Compound, System, Method, Mean distance to the nearest neighbour [Å], Height between the outermost atoms [Å], Lattice constant a [Å], Mean distance from the In site to its 4 nearest neighbours [Å]
In2SeS, atomically thin sheet, DFT-PBE, 2.619, 5.279, 4.008, 2.672